When a (010) film of Sr2PtI (slab thickness of about 9 Å, indexed in the ordered cell, I atoms nearest the surface replaced with Br) is calculated with SOGGA, the work function is 2.36 eV.
We ran PET-OMat-S (machine-learned potential) on Ti2WC2 (space group R3m, #160) and found that its Voigt–Reuss–Hill shear modulus is 129.4 GPa, its Hill-averaged Young's modulus is 326.2 GPa, its elastic tensor component C11 is 435.4 GPa, its elastic tensor component C12 is 117.0 GPa, its elastic tensor component C13 is 134.4 GPa and its elastic tensor component C33 is 403.4 GPa.
We ran r2SCAN on Zr3Mn3Ir3SiGe2 (space group Imm2) and found that its calculated band gap is 0.86 eV.
When Cr2Co5Ni (space group I4/mmm) is calculated with PET-OMat-S (machine-learned potential), the bulk modulus is 144 GPa.
We ran r2SCAN+SOC on the (10-11) facet of LaC8 (space group P6/mmm, #191) (d_slab = 9.5 Å) and found that its density of electronic states g(E) within roughly 0.2 eV on either side of the Fermi level is 0.237 states/eV per atom.
We ran DD-r2SCANH on neutral interstitial H (H_i) in MgCdZn4Te6 (space group P1, #1) (cell size N_atoms = 36) and found that its calculated largest gap near E_F is 1.178 eV, its calculated gap between the highest occupied and lowest unoccupied levels is 1.028 eV, its M_tot per cell is 1 Bohr magnetons and its largest local spin magnetic moment μ_spin is 0.146 Bohr magnetons.
We ran r2SCAN+D3(BJ) on a sheet of HfPt2S3Se3 (space group Cm, #8) (1L nanosheet) and found that its cleavage energy is 0.40 J/m².
When TaV3Mn4Co8 (space group Pm-3m, #221) is calculated with r2SCAN, the density of electronic states g(E) within roughly 0.4 eV on either side of the Fermi level is 0.536 states/eV per atom, the spin polarisation near the Fermi level is 72.16 %, the largest local spin magnetic moment μ_spin is 3.507 Bohr magnetons and the excess enthalpy over a mechanical mixture of Fm-3m TaMnCo2 and Fm-3m VMnCo2 is 5.860 meV atom⁻¹.
We ran PBEsol on a neutral Si vacancy defect (VSi) (site 2 of 5) in Sn3Si5C3Ge5 (space group Pm, #6) (32-atom simulation cell, with respect to the elemental phases) and found that its defect formation enthalpy ΔH_f is 2.26 eV.
We ran SevenNet-l3i5 (machine-learned potential) on rubidium aluminate (space group I-42d, #122) and found that its elastic tensor component C44 is 21.74 GPa, its Poisson's ratio (Voigt–Reuss–Hill average) is 0.323, its longitudinal sound velocity v_l (polycrystalline) is 5.367 km/s, its transverse sound velocity v_t of the polycrystalline aggregate is 2.744 km/s and its Debye temperature from elastic wave velocities is 363.4 K.
When InAl3As4 (space group P1) is calculated with r2SCAN (remark: doubtful), the CBM effective mass is 0.32 m0.
We ran r2SCAN on Mo2CrMn3 (space group R-3m) and found that its lattice parameter a is 4.738 angstrom and its lattice constant c is 11.41 angstrom.
We ran rVV10 on IrNiCuAl (space group F-43m, #216) and found that its density of electronic states g(E) within roughly 0.2 eV on either side of the Fermi level is 0.471 states/eV per atom and its mean magnitude of the group velocity on the Fermi surface is 4.337 10⁵ m/s.
We ran r2SCAN on WMo8Pt3 (space group P2/m) and found that its lattice parameter a is 5.591 angstrom, its b-axis lattice constant is 3.939 angstrom and its lattice constant c is 8.827 angstrom.
When ScTi3 (space group Pmmn, #59) is calculated with PBEsol, the density of electronic states g(E) within roughly 0.4 eV on either side of the Fermi level is 1.248 states/eV per atom.
We ran PBEsol+DMFT on a Cr substitutional on Al (CrAl) in chalcopyrite copper aluminum ditelluride (1 out of 8) and found that its highest long-lived on-site d-electron moment in the paramagnetic (PM) phase is 4.292 Bohr magnetons and its largest instantaneous d-shell magnetic moment is 4.389 Bohr magnetons.
We ran SevenNet-l3i5 (machine-learned potential) on the (001) facet of PdAg2 (space group Pnma, #62) (d_slab = 4.5 Å) and found that its surface energy is 1.00 J/m².
When PtSSe (space group C2/m) is calculated with HSE06+D3, the mean interlayer distance is 5.215 angstrom.
We ran HSE06 on a neutral Co vacancy in Ti5Co3 (space group P63/mcm) (32-atom cell) and found that its density of electronic states g(E) within roughly 0.4 eV on either side of the Fermi level is 0.736 states/eV per atom.
We ran PBEsol on a neutral Ti-on-Fe antisite in Ti2MnFePt2Al2 (space group P-4m2) (32-atom cell, from the pure elements) (remark: doubtful) and found that its defect formation enthalpy ΔH_f is 0.83 eV.
We ran HSE06 on a B substitutional on Ga (BGa) (site 4 of 6) in Ga6N3P2As (space group Pm, #6) (1 out of 12) and found that its density of electronic states g(E) within roughly 0.4 eV on either side of the Fermi level is 0.016 states/eV per atom.
When a neutral Hf vacancy defect (VHf) (site 2 of 2) in YSc2Hf3N6 (space group C2/m, #12) (cell size N_atoms = 36) is calculated with optB88-vdW, the density of electronic states g(E) within roughly 0.4 eV on either side of the Fermi level is 0.193 states/eV per atom.
We ran GW (G₀W₀@PBEsol) on the (100) facet of Y2Se2Te (space group Immm, #71) (d_slab = 8.4 Å) and found that its calculated band gap is 2.79 eV.
We ran PBEsol on SrYO4 (space group C2/m) and found that its transverse sound velocity v_t of the polycrystalline aggregate is 2.216 km/s and its Debye temperature from elastic wave velocities is 305.5 K.
We ran PBEsol+DMFT on the (100) surface of ScCoFeGe2 (space group I-4m2) (5.8 Å film) and found that its highest long-lived on-site d-electron moment in the paramagnetic (PM) phase is 1.764 Bohr magnetons and its largest instantaneous d-shell magnetic moment is 2.252 Bohr magnetons.
We ran PET-OMat-S (machine-learned potential) on Zr2Ir2CoNiAl2 (space group P-4m2, #115) and found that its volume per atom is 15.3 Å³ per atom.
When Cd2HgSeTe2 (space group Cm) is calculated with r2SCAN, the harmonic average of the effective mass of holes over crystal directions is 0.126 m0.
When the (11-20) facet of SrCaNI (space group R-3m, #166) (d_slab = 5.8 Å) is calculated with PBEsol, the VBM depth below vacuum is 3.01 eV.
We ran HSEsol on SnGe2Se2Te (space group Cmc21) and found that its calculated lowest direct bandgap is 0.977 eV.
We ran r2SCAN on the (100) facet of AuAl (space group Pnma, #62) (d_slab = 6.2 Å) and found that its surface energy is 1.18 J/m².
When Mo3S2SeTe3 (space group Cm, #8) is calculated with r2SCAN+rVV10+SOC (remark: doubtful), the CBM effective mass is 0.60 m0.
We ran PBEsol on MgRuO3 (space group P6322, #182) and found that its density of electronic states g(E) within roughly 0.4 eV on either side of the Fermi level is 0.570 states/eV per atom, its Voigt–Reuss–Hill shear modulus is 66.60 GPa, its Hill-averaged Young's modulus is 171.3 GPa, its elastic tensor component C11 is 186.1 GPa, its elastic tensor component C12 is 88.91 GPa and its elastic tensor component C13 is 60.41 GPa.